hydroxylated (-111) surface of monoclinic HfO2 with 2.3 terminal and 2.3 bridging OH groups per nm², intact adsorbed SiH3(NiPr2), coverage = 0.76/nm2; r²SCAN on r²SCAN+rVV10 geometries; vacuum-level shift upon adsorption (vs. the adsorbate-free surface) -0.29 eV
Si0.5Ge0.5(100)-(2×1):H with one H per dimer atom, reacted ZnEt2 (split into C2H5Zn (on Ge) and C2H5 (on Si)), coverage = 0.82/nm2; r²SCAN on r²SCAN+rVV10 geometries (remark: one random arrangement of the alloy; other products may be lower); vacuum-level shift upon adsorption (vs. the adsorbate-free surface) -0.37 eV
am-Al2O3 with a surface OH concentration of 7.2 per nm², reacted SiBr4 (split into Br3HOSi (with OH from the slab, with no bond to the surface) and Br (on Al)), coverage = 0.90/nm2; r²SCAN on r²SCAN+rVV10 geometries (remark: one small patch, and a learned potential made the glass; the surface is metastable, as it has a lower form; other products may be lower); vacuum-level shift upon adsorption (vs. the adsorbate-free surface) 0.61 eV
clean MgO(100) surface, intact adsorbed H2O2, coverage = 0.71/nm2; r²SCAN on r²SCAN+rVV10 geometries; vacuum-level shift upon adsorption (vs. the adsorbate-free surface) 0.54 eV
dried non-crystalline SiO2 with strained, surface-exposed Si and free OH at an areal density of 1.4 nm⁻², reacted Si(OEt)4 (split into C6H15O3Si (on O) and C2H5O (on Si)), coverage = 0.69/nm2; r²SCAN on r²SCAN+rVV10 geometries (remark: one small patch, and a learned potential made the glass; the surface is metastable, as it has a lower form; other products may be lower); vacuum-level shift upon adsorption (vs. the adsorbate-free surface) -0.72 eV
bare β-Si3N4(0001), reacted EtSH (split into C2H5S (on N and Si) and H (on Si)), coverage 0.67 per nm²; r²SCAN on r²SCAN+rVV10 geometries (remark: the surface is metastable, as it has a lower form; other products may be lower); vacuum-level shift upon adsorption (vs. the adsorbate-free surface) -0.63 eV
Si(100)-(2×1) with the dangling bond of every dimer atom saturated by one H, adsorbed product of the step Si-H* + Zr(NMe2)4 → Si-Zr(NMe2)3* + HNMe2, coverage = 0.85/nm2; r²SCAN on r²SCAN+rVV10 geometries (remark: the product may have lower forms); vacuum-level shift upon adsorption (vs. the adsorbate-free surface) -0.98 eV
AlN(0001), with NH2 on three in four of the top Al atoms and NH3 on the rest, reacted HCl (split into Cl (with no bond to the surface) and H (on N)), coverage 1.00 per nm²; r²SCAN on r²SCAN+rVV10 geometries (remark: the slab has an unscreened polarization field; other products may be lower); vacuum-level shift upon adsorption (vs. the adsorbate-free surface) 1.70 eV
am-InGaZnO4 with a surface OH concentration of 6.9 per nm², intact adsorbed ZrCl4, coverage = 0.86/nm2; r²SCAN on r²SCAN+rVV10 geometries (remark: one small patch, and a learned potential made the glass; the surface is metastable, as it has a lower form; a bond of the surface opens); vacuum-level shift upon adsorption (vs. the adsorbate-free surface) 1.39 eV
hydroxyl-terminated beta-Ga2O3 (010) surface carrying 5.8 OH/nm² at terminal sites and 5.8 OH/nm² at bridging sites, adsorbed product of the step (O)2GaEt* + H2O → (O)2Ga(OH)* + C2H6 (earlier: GaEt3 binds at O-H and loses Et as C2H6, then the grafted group loses Et as C2H6 to another O-H), coverage = 0.73/nm2; r²SCAN on r²SCAN+rVV10 geometries (remark: the product may have lower forms); vacuum-level shift upon adsorption (vs. the adsorbate-free surface) 0.26 eV
bare Ge(100), with buckled dimers (p(2×2)), intact adsorbed MoO2Cl2, coverage 0.78 per nm²; r²SCAN on r²SCAN+rVV10 geometries; vacuum-level shift upon adsorption (vs. the adsorbate-free surface) 0.44 eV
clean (-111) face of ZrO2 in the monoclinic phase, reacted SiCl4 (split into Cl3Si (on O and Zr) and Cl (on Zr)), coverage = 0.75/nm2; r²SCAN on r²SCAN+rVV10 geometries (remark: other products may be lower); vacuum-level shift upon adsorption (vs. the adsorbate-free surface) 0.11 eV